Simulation summary

3C-GaP, Hᵢ-Si_Ga complex, charge +1, spin 1/2, about C3v symmetry, nucleus: P with 4 Ga at 2.34 to 2.36 Å, 3.56 Å from the atom with the most spin, mean of 3 alike | PBEsol on HSE06 geometries (remark: this charge is never the stable one; the isotropic part lacks core polarization; in a test radical the isotropic part was over 25% off the all-electron value) | isotropic ³¹P hyperfine coupling a 29.0 MHz | axial ³¹P hyperfine coupling b (A∥ = a + 2b) 3.89 MHz
InN (P63mc) with Sn on 2.78% of the In sites (8.9×10²⁰ cm⁻³), periodic array of neutral dopants, at the undoped r2SCAN lattice, no spin-orbit coupling | TASK on r2SCAN geometries (remark: not checked against measurements) | number of free electrons per dopant 1
ZB Zn₀.₆₇Mg₀.₃₃O:Li (Li on 8.33% of cation sites, compensating V_O on 4.17% of O sites), relaxed lattice parameters and positions (zero stress), one Zn₂₈Mg₁₆Li₄O₄₆ SQS, no configurational averaging | PBEsol (remark: not checked against measurements) | lattice constant a 4.562 Å
*Mo(HBr)(NH)Br₃ → *Mo(NH)Br₃ + *HBr on β-Mo₂N(001) (Mo/N-terminated) | harmonic transition-state theory on r2SCAN+rVV10//rev-vdW-DF2 (remark: the same calculation in rev-vdW-DF2 missed its lab check on barriers; the program warned about an electronic state) | log10 of the backward rate constant in s⁻¹ (300 °C, per site at unit coverages) 5.3
bond-breaking step CH₃CH₂OH* → CH₃CHOH* + hydrogen adatom on rhodium (111) with a preadsorbed CH₂CHCH₂ density of 3.0 nm⁻², lateral cell area: 1.01 nm² | rev-vdW-DF2 | C-H distance in the transition state (breaking bond) 1.57 Å | magnitude of the transition state's imaginary frequency (rigid slab) 827 cm-1 | net Bader charge on the adsorbate in the transition state -0.03 e | zero-point correction to the forward barrier -0.16 eV
hexagonal La₂O₃, N_O-Al_La complex, charge -1, at a 4-fold site of O, C1 but nearly Cs symmetry, local vibrational mode: the highest of 4, shared by the defect's Al and N | RPBE at r2SCAN's lattice (remark: its lab check passed, but had no case like this) | harmonic wavenumber 688 cm-1
W at the fcc Cu Σ27(115)[11̄0] symmetric tilt grain boundary, 1.00 nm² per solute atom | r2SCAN (remark: this method missed its lab check) | segregation energy from a substitutional site in bulk Cu (negative if bound) (most stable site) -0.42 eV
interstitial H in amorphous In-Ga-Sn-Zn oxide (In:Ga:Sn:Zn = 2:1:1:2), average for 3 sites where 2 In and 1 Zn surround the hydroxyl oxygen, Fermi energy at the conduction band edge, chemical potential set by ½H₂ | HSE06 (remark: a learned potential made the glass; not checked against measurements) | formation energy (charge +1) -1.02 eV
conversion of the adsorbates Al(CH₃CH(CH₂)CH₃)3Br and TaBr₄ into the adsorbates Al(CH₃CH(CH₂)CH₃)2Br and Ta(CH₃CH(CH₂)CH₃)Br₄ on Al₃Ta(110) terminated by aluminum | harmonic transition-state theory on RPBE//rev-vdW-DF2 (remark: a much lower path may exist) | log10 of the forward rate constant in s⁻¹ (200 °C, per site at unit coverages) -12.1 | log10 of the forward rate constant in s⁻¹ (300 °C, per site at unit coverages) -7.9 | log10 of the forward rate constant in s⁻¹ (400 °C, per site at unit coverages) -5.0 | log10 of the backward rate constant in s⁻¹ (300 °C, per site at unit coverages) 1.5
RhSi in Pnma, C bound to the Rh vacancy, C surrounded by 4 Si and 1 Rh, Si shifted off lattice sites, counting vacancy formation, diamond as C source, removed Rh relative to pure Rh | RPBE on rescaled r2SCAN geometries (remark: not checked against measurements) | solution energy (without zero-point energy) 4.15 eV
WC in P6̄m2, vacancy-assisted Pt migration, substitutional on the C site, paired with V_C | r2SCAN (remark: not checked against measurements; the host rearranges differently round the pair and the lone vacancy) | solute-vacancy binding energy (positive if they attract) 1.13 eV
F-43m GaSb containing 5.5×10²⁰ cm⁻³ of Si_Ga defects (3.12% of Ga sites), neutral dopants in a periodic supercell, lattice constants fixed at the undoped r2SCAN+rVV10 values, without SOC | r2SCAN (remark: not checked against measurements) | Fermi level above the conduction band edge (undoped host with as many electrons in rigid bands) 0.544 eV | density of states at the Fermi level (undoped host with as many electrons in rigid bands) 3e+21 per eV per cm³
In-Ga-O in the amorphous phase (In:Ga at. ratio 2:1), O atom (neighbours In at 2.06 Å (which has 6 O), In at 2.09 Å (5 O), In at 2.12 Å (6 O), In at 2.36 Å (6 O)), defect-free, melt-quenched sample 4, broadened by 1 eV, energy scale aligned to the experimental peak of ZnO | LAK with a full core hole on r2SCAN geometries (remark: not checked against measurements; a learned potential made the glass) | peak cross-section of the O K-edge absorption (1st of 4 peaks) 1.00 Mb | peak cross-section of the O K-edge absorption (2nd of 4 peaks) 0.75 Mb | peak cross-section of the O K-edge absorption (3rd of 4 peaks) 0.76 Mb | peak cross-section of the O K-edge absorption (4th of 4 peaks) 0.41 Mb
vapor-phase oxidative addition (OA) step IrH(CO)₃ + Si₂H₆ → IrH(SiH₃)₂(CO)₃ | PW6B95-D3(BJ)//ωB97X-D3(BJ) (remark: the same calculation in ωB97M-V missed its lab check on activation energies) | activation enthalpy at 298 K (from separated reactants, singlet path) 12.9 kJ/mol
hydroxylated anatase TiO2(001), with 4.7 terminal OH per nm², surface O atom (bonded to H and Ti, and to In of the adsorbate; donating an H bond to O; 0.1 Å below the adsorbate-free surface's top heavy atom) beside intact adsorbed InMe3, coverage 0.78 per nm² | r2SCAN on r2SCAN+rVV10 geometries (remark: the real surface's full reconstruction is left out) | Bader charge of O (ground state) -1.25 e | Bader charge of O (with the core hole, counting its charge) -0.80 e
ZrSiO₄ in I4₁/amd, La_Zr-La_Zr complex, charge -1, spin 1/2, about Cs symmetry, nucleus: O with 1 Si at 1.62 Å and 2 La at 2.39 to 2.41 Å, with the most spin | DD-PBE0 on HSE06 geometries | isotropic ¹⁷O hyperfine coupling a -27.5 MHz | axial ¹⁷O hyperfine coupling b (A∥ = a + 2b) -72.6 MHz | quadrupole coupling eQVzz/h of ¹⁷O -8.23 MHz | net spin on the atom (in its Voronoi cell) 0.452 electrons
Zr(C2H4)CpCl2 adsorbed on Al-terminated D023-ZrAl3(110) | r2SCAN+rVV10//rev-vdW-DF2 (remark: the same calculation in rev-vdW-DF2 missed its lab check) | formation energy (against Zr(s), CH4(g), HCl(g) and H2(g)) 2.29 eV
Si₂N₂O in Cmc2₁, N_O-C_N complex, charge -1, spin 1/2, about C1 symmetry, nucleus: Si with 1 O at 1.63 Å, 2 N at 1.72 to 1.74 Å and 1 C at 1.79 Å, 1.79 Å from the atom with the most spin | DD-PBE0 on HSE06 geometries (remark: the isotropic part lacks core polarization) | isotropic ²⁹Si hyperfine coupling a 39.4 MHz | axial ²⁹Si hyperfine coupling b (A∥ = a + 2b) -1.68 MHz
amorphous In-Ga-Zn-O (In:Ga:Zn = 2:1:3), O atom (bonded to 4 Zn; 3.30 Å from the defect) at an O vacancy holding one H (charge -1; as H on metal; the missing O was bonded to 1 Ga and 3 Zn; nearest metals Ga at 1.8 Å, Zn at 1.9 Å, Zn at 2.5 Å, Zn at 2.9 Å and Zn at 3.3 Å) | LAK on r2SCAN geometries (remark: such values missed their lab check; a learned potential made the glass; it may ionize in a larger cell; metals trap two of the electrons, and in HSE06 such forms are almost never as stable as charge +1) | quadrupole coupling C_Q of ¹⁷O 2.62 MHz
I elimination from SiI₃OC(CH₃)(CHC(CH₃)(O))* on Ni/Si-terminated NiSi(010), lattice axes ordered b < a < c, yielding SiI₂OC(CH₃)(CHC(CH₃)(O))* + I* | rev-vdW-DF2 (remark: the barrier may be too low, as DFT didn't follow the whole path; it probably has a faster way to split) | Si-I distance in the transition state (breaking bond) 2.83 Å | magnitude of the transition state's imaginary frequency (rigid slab) 74 cm-1 | net Bader charge on the adsorbate in the transition state -2.39 e | zero-point correction to the forward barrier -0.02 eV
Co in Fm-3m, free-standing 0.47 nm diameter [111] nanowire, 10 atoms per repeat | PBEsol (remark: partly reconstructed from the ideal cut) | mean change in bond length on relaxing from the ideal cut -3.3 % | largest distance between nuclei across the wire 3.8 Å
an extra Ir atom in amorphous Y2O3, charge +2, Fermi level at mid-gap, mean over cells' lowest sites | HSE06 on r2SCAN geometries (remark: not checked against measurements; a learned potential made the glass; the glass settled further in some cells) | solution energy (against a free Ir atom) -5.05 eV
wurtzite ZnO in P63mc, Cu on Zn's site next to Mg on Zn's site, charge +1, spin 1, about C1 symmetry, nucleus: Cu with 4 O at 1.89 to 1.90 Å, part of the defect and with the most spin | PBEsol on HSE06 geometries (remark: transition-metal guests' couplings missed their lab check; the orbital term is left out, and may be large) | axial ⁶³Cu hyperfine coupling b (A∥ = a + 2b) 41.4 MHz
amorphous In-Ga-Zn-O (In:Ga:Zn = 1:4:1), Ga atom (neighbours O at 1.81, 1.85 and 1.93 Å; H at 1.57 Å; nearest metal Ga at 3.08 Å; 1.57 Å from the defect) at an O vacancy holding one H (charge -1; as H on metal; the missing O was bonded to 2 Ga and 1 Zn; nearest metals Zn at 1.6 Å, Ga at 1.7 Å, Ga at 1.9 Å, Ga at 3.2 Å and Ga at 3.2 Å) | r2SCAN (remark: not checked against measurements; a learned potential made the glass; metals trap two of the electrons, and in HSE06 such forms are almost never as stable as charge +1; without the cell's charged background, about 0.2 eV higher per unit of positive charge; with the core hole its sign may differ) | initial-state Ga 1s binding-energy shift (relative to its element's mean in the defect-free film) -0.16 eV | initial-state Ga 1s binding-energy shift (relative to the same atom without the defect) -0.15 eV